DFT results

| Crystal | Space group | Functional | Depth of the opposite-spin VBM below the overall VBM [eV] | E_CBM(opposite spin) − E_CBM [eV] |
|---|---|---|---|---|
| CrMgF6 | R-3, #148 | r²SCAN+U | 1.57 | 1.59 |
| Co5Ba5O14 | C2, #5 | r²SCAN+U | 0.05 | 0.38 |